Calculated properties

[r2SCAN+rVV10] amorphous SiO2 with a methylated surface, used as a model of SiOCH, having 2.8 Si-CH3 and 1.4 OH per square nanometer, reaction O-[C4H12NSi]* + Ru(EtCp)(dmpd) → O-Ru(EtCp)* + [C4H12NSi]dmpd (Ru(EtCp)(dmpd) = (2,4-dimethylpentadienyl)(ethylcyclopentadienyl)ruthenium) at a full inhibitor layer of bis(dimethylamino)dimethylsilane (bound by SiMe2(NMe2)2 + H* → SiC4H12N* + C2H7N; 0.7 per nm²), 1.45 nm² supercell (remark: one patch of a glass that a learned potential made; the slab may have a lower form): Bader charge on the reacting O atom in the transition state = -1.66 e, Bader charge on the reacting Si atom in the transition state = 2.95 e, Bader charge on the reacting Ru atom in the transition state = 0.71 e, Bader charge on the reacting C atom in the transition state = -0.24 e
[r2SCAN+rVV10] amorphous Al2O3 with 7.2×10¹⁴ OH/cm², reaction O-H* + MoCl5 → O-MoCl4* + HCl at a full inhibitor layer of acetic acid (bound by AcOH + OH* → C2H3O2* + H2O; 5.4 per nm²), less one molecule per cell,, 1.11 nm² supercell (remark: a surface atom is drawn up, over an unknown barrier; one patch of a glass that a learned potential made; the reference layer relaxed to a lower form; the slab has a lower form): Bader charge on the reacting O atom in the transition state = -1.13 e, Bader charge on the reacting H atom in the transition state = 0.50 e, Bader charge on the reacting Mo atom in the transition state = 2.22 e, Bader charge on the reacting Cl atom in the transition state = -0.53 e
[r2SCAN+rVV10] β-Si3N4(0001) with surface group densities of 6.0 nm⁻² (OH) and 6.0 nm⁻² (NH), reaction O-H* + HfI4 → O-HfI3* + HI, 1.50 nm² supercell (remark: the slab has a lower form): Bader charge on the reacting O atom in the transition state = -1.45 e, Bader charge on the reacting H atom in the transition state = 0.24 e, Bader charge on the reacting Hf atom in the transition state = 2.18 e, Bader charge on the reacting I atom in the transition state = -0.24 e
[r2SCAN+rVV10] amorphous HfO2 with 6.7 OH per nm², reaction O-H* + MoO2Cl2 → O-MoO2Cl* + HCl at a full inhibitor layer of aniline (bound by aniline + OH* → C6H6N* + H2O; 4.2 per nm²), 1.19 nm² cell (remark: an unconfirmed saddle; one patch of a glass that a learned potential made): Bader charge on the reacting O atom in the transition state = -1.06 e, Bader charge on the reacting H atom in the transition state = 0.48 e, Bader charge on the reacting Mo atom in the transition state = 2.60 e, Bader charge on the reacting Cl atom in the transition state = -0.52 e
[r2SCAN+rVV10] amorphous TiO2 with 4.1×10¹⁴ OH/cm², reaction Ru(tmm)(CO)3 → Ru(tmm)(CO)2* + CO (Ru(tmm)(CO)3 = tricarbonyl(trimethylenemethane)ruthenium) at a full inhibitor layer of butanethiol (bound by BuSH + OH* → C4H9S* + H2O; 2.7 per nm²), 1.46 nm² supercell (remark: one patch of a glass that a learned potential made): Bader charge on the reacting O atom in the transition state = -1.09 e, Bader charge on the reacting Ru atom in the transition state = 0.87 e, Bader charge on the reacting C atom in the transition state = 1.14 e
[r2SCAN+rVV10] hydroxylated monoclinic ZrO2(-111) with 4.5 bridging OH nm⁻², reaction O-[C5H13O2Si]* + Ru(EtCp)2 → O-Ru(EtCp)* + [C5H13O2Si]EtCp* (Ru(EtCp)2 = bis(ethylcyclopentadienyl)ruthenium) at a full inhibitor layer of trimethoxy(propyl)silane (bound by Si(nPr)(OMe)3 + H* → SiC5H13O2* + CH4O; 2.3 per nm²), less one molecule per cell,, 1.33 nm² supercell: Bader charge on the reacting O atom in the transition state = -1.24 e, Bader charge on the reacting Si atom in the transition state = 3.08 e, Bader charge on the reacting Ru atom in the transition state = 0.81 e, Bader charge on the reacting C atom in the transition state = -0.54 e